First-principles data

1. cubic SrTiO3 (Pm-3m), Be on Sr's site: DD-RSH-CAM (remark: this charge state isn't settled) shortest Be–O bond length, q = +2 1.55 angstrom, off-centre displacement of the Be atom at charge +2 1.16 angstrom, shortest Be–O bond length, q = 0 1.55 angstrom, off-centre displacement of the Be atom at charge 0 1.42 angstrom